Simulation summary

At the r2SCAN with HSE06 band edges level, a Zn-on-Hg antisite defect in Hg<sub>2</sub>S<sub>3</sub>Zn (space group Cmc2<sub>1</sub>, orthorhombic) (in the growth that favours it most) shows an energy of formation for net charge +2 with the electron chemical potential at the VBM of 0.81 eV and an energy of formation for net charge 0 with the electron chemical potential at the VBM of 0.04 eV.
At the r2SCAN with HSE06 band edges level, Zr substituting for Sc in BiO<sub>3</sub>Sc (space group R3c, rhombohedral) (in the growth that favours it most) (remark: further charges may be stable) shows an energy of formation for net charge +1 with the electron chemical potential at the VBM of -2.21 eV and an energy of formation for net charge -1 with the electron chemical potential at the VBM of 4.96 eV.
At the r2SCAN with HSE06 band edges level, F on O's site in witherite (BaCO3) (space group Pnma) (site 8d at 0.08 0.04 0.82, in the growth that favours it most) shows an energy of formation for net charge +1 with the electron chemical potential at the VBM of -1.05 eV, an energy of formation for net charge 0 with the electron chemical potential at the VBM of 2.32 eV and an energy of formation for net charge -1 with the electron chemical potential at the VBM of 6.01 eV.
At the r2SCAN with HSE06 band edges level, N substituting for Se in β-Ga<sub>2</sub>Se<sub>3</sub> (space group Cc, monoclinic) (site 4a at 0.16 0.08 0.38, in the growth that favours it most) (remark: further charges may be stable) shows an energy of formation for net charge 0 with the electron chemical potential at the VBM of 2.55 eV and an energy of formation for net charge -1 with the electron chemical potential at the VBM of 2.84 eV.